First-principles data

We ran DFT (r2SCAN) on rhombohedral LuKTe<sub>2</sub> (space group R-3m, no. 166) and found that its minimum optical phonon frequency ω<sub>min</sub> at the Γ point (imaginary modes negative) is 87.35 cm⁻¹.
We ran DFT (r2SCAN) on tetragonal CoCu<sub>2</sub>Ba<sub>2</sub>O<sub>2</sub>S<sub>2</sub> (space group I4/mmm, no. 139) (at 12 GPa) and found that its average volume per atom is 15 Å^3/atom.
We ran DFT (r2SCAN) on rhombohedral AuScTe<sub>2</sub> (space group R-3m, no. 166) and found that its hole eff. mass (directional harmonic avg.) is 0.256 m₀.
We ran MACE-MPA-0 (machine-learned potential) on hexagonal AlCuTi (space group P6<sub>3</sub>/mmc, no. 194) and found that its minimum optical phonon frequency ω<sub>min</sub> at the Γ point (imaginary modes negative) is 74.13 cm⁻¹.
We ran DFT-PBEsol on GaGeO3 (space group P-31m) (-1.2% uniaxial strain along [11-20]) and found that its average volume per atom is 12 Å^3/atom.
We ran OFR2 on triclinic ZnMg<sub>5</sub>Te<sub>2</sub>SSe<sub>3</sub> (space group P1, no. 1) and found that its average volume per atom is 27 Å^3/atom.
When cubic GaLi<sub>3</sub> (space group Fm-3m, no. 225) ((110) plane strained biaxially by -1.2%) is calculated with PET-OMat-S (machine-learned potential), the average volume per atom is 16 Å^3/atom.
When MgBi4O8 (space group P-1) (-1% biaxial strain in the (001) plane) is calculated with evGW0@r2SCAN, the computed bandgap is 2.3 eV.
We ran DFT (r2SCAN) on hexagonal Cu<sub>2</sub>YLaO<sub>4</sub> (space group P-6m2, no. 187) ((2+2) SL) and found that its formation enthalpy is -2.6 eV per atom.
We ran SevenNet-0 (machine-learned potential) on ferroelectric NaNO<sub>2</sub> and found that its formation enthalpy is -0.9 eV per atom. As measured, it has a formation enthalpy of -0.9302 eV/atom (orthorhombic, 298 K).
When tetragonal GaHfAs (space group P4/nmm, no. 129) is calculated with DFT-PBEsol, the formation enthalpy is -0.6 eV per atom.
When CaMg2P2 (space group P-3m1) is calculated with GLLB-SC, the hole eff. mass (directional harmonic avg.) is 0.430 m₀.
When Ir4PdAuZn6 (space group I4/mmm) is calculated with HSEsol, the computed bandgap is 0.0 eV.
When orthorhombic VMo<sub>2</sub>ZrSi<sub>4</sub> (space group Pmm2, no. 25) is calculated with r2SCAN+D3(BJ)+SOC, the computed bandgap is 0.0 eV.
We ran ωB97X on orthorhombic SeO<sub>2</sub> (space group Ima2, no. 46) and found that its computed minimum direct band gap is 9.159 eV.
When monoclinic ordered YSn<sub>0.5</sub>Ge<sub>0.5</sub> (space group Pm, no. 6) is calculated with DFT (LDA), the density of electronic states g(E) within roughly 0.4 eV on either side of the Fermi level is 0.515 states/eV per atom and the frequency of the highest optical mode at Γ in the computed cell is 204.5 cm⁻¹.